First-principles data

Formula  System  Method  Remark  ¹¹⁵In quadrupole coupling C_Q (eQV_zz/h) [MHz]  Electric-field-gradient (EFG) asymmetry η
non-crystalline In–Ga–Zn oxide with [In]:[Ga]:[Zn] = 3:1:1  In atom (with a share of the trapped electrons; neighbours O at 2.10, 2.16, 2.21, 2.32 and 2.43 Å; nearest metal In at 2.93 Å; 2.58 Å from the defect) at interstitial H (charge -1; as a hydroxyl; nearest metals Ga at 2.5 Å, In at 2.6 Å, In at 2.6 Å, Ga at 2.6 Å and In at 3.1 Å)  HSE06 on r²SCAN geometries  such values missed their lab check, which had only other elements; a learned potential made the glass; metals trap two of the electrons, and in HSE06 such forms are almost never as stable as charge +1  264  0.52
non-crystalline In–Ga–Zn oxide with [In]:[Ga]:[Zn] = 1:3:6  In atom (neighbours O at 2.05, 2.05, 2.10 and 2.17 Å; nearest metal Ga at 3.22 Å; 2.55 Å from the defect) at an O vacancy (charge +2; the missing O was bonded to 3 In and 1 Zn; nearest metals Zn at 2.4 Å, In at 2.4 Å, In at 2.5 Å, In at 2.7 Å and In at 2.9 Å)  r2SCAN meta-GGA  such values missed their lab check, which had only other elements; a learned potential made the glass; includes a lasting rearrangement of the glass  -235  0.79